{"compound": "MgZnO2", "space_group": "Cm", "system": "(010) surface, 4.9 Å film", "method": "PET-OMat-S (machine-learned potential)", "surface formation energy [J m⁻²]": 1.16}
{"compound": "In2AlAs3 (100) surface", "space_group": "I-4m2, no. 119", "system": "4.2 Å film", "method": "PET-OMAD-S (machine-learned potential)", "surface formation energy [J m⁻²]": 0.53}
{"compound": "AgCuS", "space_group": "Cmcm", "system": "(100) surface, 7.8 Å film", "method": "LDA", "remark": "doubtful: it includes the strain energy of another functional's geometry", "surface formation energy [J m⁻²]": 0.43}
{"compound": "AuCu2Sn (100) surface", "space_group": "Ama2, no. 40", "system": "4.4 Å film", "method": "PW91", "remark": "doubtful: it includes the strain energy of another functional's geometry", "surface formation energy [J m⁻²]": 0.96}